Simulation summary

compound  system  method  remark  transition level above the valence band top at +1% strain under uniaxial stress along [110] in the most favourable orientation (0/-1) [eV]
c-silicon  Ir_Si defect, in its lowest form at each charge  hybrid DFT (HSE06)  the spin is unsure; it may have changed its form  0.836
cubic diamond (carbon)  Cd_C defect, in its lowest form at each charge  hybrid DFT (HSE06)  it may have changed its form  2.524